Simulation summary

* HfO2: polar orthorhombic HfO2 with 1 Si, 1 Y and 1 H added, and 2 Hf removed, structure ca393d: PBEsol net change in energy since the start -0.43 eV
* LiAgI2 (R-3m): r2SCAN+rVV10 mass density 5.58 g/cm3, ΔE vs. competing phases 22 meV atom⁻¹, cohesive energy (E_coh) 2.72 eV/atom